Simulation summary

At the optB88-vdW level, 1T-HfS<sub>2</sub> (remark: doubtful: it includes the strain energy of another functional's geometry) shows an energy of formation of -1.81 eV/atom. At the MACE-MPA-0 (machine-learned potential) level, orthorhombic Ga<sub>3</sub>P<sub>2</sub>N (Cmc2<sub>1</sub>) shows an energy of formation of -0.32 eV/atom. At the DFT (PBEsol) level, hexagonal Zr<sub>4</sub>AlPb (P-6m2) shows an energy of formation of -0.31 eV/atom. At the DFT (PBE) level, defect chalcopyrite ZnGa<sub>2</sub>Se<sub>4</sub> shows an energy of formation of -0.65 eV/atom. At the DFT (PBE) level, cubic PdAs<sub>2</sub> (Pa-3) (remark: doubtful: it includes the strain energy of another functional's geometry) shows an energy of formation of -0.27 eV/atom. According to BLYP, monoclinic MgCd<sub>4</sub>ZnSe<sub>3</sub>S<sub>3</sub> (Pm) (remark: doubtful: it includes the strain energy of another functional's geometry) has an energy of formation of -0.85 eV/atom. According to DFT (PBE), monoclinic PdNiSi<sub>2</sub> (P2<sub>1</sub>/m) (remark: doubtful: it includes the strain energy of another functional's geometry) has an energy of formation of -0.46 eV/atom. At the r2SCAN meta-GGA level, HfZr2C3 (Immm) (remark: doubtful: it includes the strain energy of another functional's geometry) shows an energy of formation of -1.10 eV/atom.